DFT results

[SG4] BaZn2Bi2 (space group I4/mmm): N(E) within ~0.4 eV of EF = 0.282 states/eV per atom
[optB88-vdW] monoclinic Pb2Sn2TeSSe2 (space group Cm), superlattice period 1 + 1 (remark: doubtful): hole conductivity effective mass (directional harmonic mean) = 0.293 m_0